First-principles data

ZnGa4P4S (space group #160), +1.5% (11-20) biaxial strain
functional: PBEsol+U
calculated band gap: 1.32 eV

H2As2ZrO6 (space group #164)
functional: HSE06+D3
calculated smallest direct gap: 6.126 eV

zinc-blende beryllium oxide, -1% (110) biaxial strain
functional: DD-RSH-CAM
calculated band gap: 10.89 eV
observed: unstrained BeO (P63mc): band gap 10.6 eV

Sr3CaSO3 (space group #38)
functional: DSH
calculated band gap: 5.12 eV

NbTaV (space group #74), shear strain of +3% between the [100] and [001] directions
functional: DFT-PBEsol
density of states within about 0.2 eV of the Fermi level: 1.259 states/eV per atom
energy relative to the unstrained cell: 2.464 meV/atom
shear stress: 1.541 GPa

chalcopyrite CuBSe2
functional: DFT-PBEsol
volume: 16.6 Å³/atom

Ti3C2Sn MAX phase (space group #194)
functional: HISS
calculated band gap: 0.00 eV

BaSrTe2O6 (space group #148)
functional: r2SCAN+D4
remark: without LO-TO splitting
highest zone-center phonon frequency: 734 cm-1

CsRbNa2S2 (space group #99)
functional: DFT (LDA)
formation energy: -1.20 eV/atom

PbZn3Se2Te2 (space group #160)
functional: DFT-r2SCAN
density: 5.873 g/cm³
mean distance to the nearest neighbour: 2.606 Å
lattice constant a: 4.181 Å
lattice constant c: 45.75 Å
mean distance from the Pb site to its 4 nearest neighbours: 3.072 Å

Ca2Pd4SiGeAs2 (space group Amm2)
functional: BEEF-vdW
volume: 19.3 Å³/atom

KTaAs2 (space group I-42d), +1.6% biaxial strain in the (001) plane, other dimensions held
functional: DFT-HSE06
lowest optical phonon at the zone centre (negative if imaginary): 23.19 cm⁻¹

Ge6SiC (space group #160), -1% strain applied along the [0001] axis
functional: MACE-MPA-0 (machine-learned potential)
energy relative to the unstrained cell: 0.701 meV/atom
uniaxial stress, positive in tension: -1.113 GPa

Rb2CN2 (space group C2/m)
functional: DFT-HSE06
calculated smallest direct gap: 4.175 eV

MgGeZn3O5 (space group #44)
functional: DFT-HSE06
volume: 12.7 Å³/atom

Mg2Cd2HgTe5 (space group #160)
functional: DFT-r2SCAN
calculated smallest direct gap: 0.909 eV

beta-zirconium monosilicide
functional: r2SCAN-L
formation energy: -0.88 eV/atom
observed: ZrSi (phase not stated): formation enthalpy -35.5 kcal/mol (298 K)

Y3Lu3WO12 (space group #146)
functional: B3LYP
calculated band gap: 4.72 eV

InAl3P3As (space group #156), in the InAl3P3Sb lattice
functional: PET-OMat-S (machine-learned potential)
lowest optical phonon at the zone centre (negative if imaginary): 59.14 cm⁻¹

BaSrCuZn (space group R3m)
functional: DFT (LDA)
remark: doubtful
mean Fermi velocity: 4.342 10⁵ m/s

Ba2Zn2OSe2F2 (space group #139)
functional: DFT-HSE06
calculated smallest direct gap: 2.970 eV
hole mass (harmonic mean over directions): 1.931 m_e
shear modulus (Hill average): 28.85 GPa
Young's modulus (Hill average): 75.49 GPa
elastic constant C11: 111.8 GPa
elastic constant C12: 72.78 GPa

Hf3S2Se3Te (space group #8)
functional: rVV10
volume: 25.7 Å³/atom

tetracobalt nitride (Co4N) (space group #221), -1.5% (111) biaxial strain
functional: DFT-r2SCAN
net magnetic moment: 1.34 μB/atom

ZrPtSn (space group F-43m), -3% uniaxial strain along [001]
functional: DFT-r2SCAN
lowest optical phonon at the zone centre (negative if imaginary): 166.8 cm⁻¹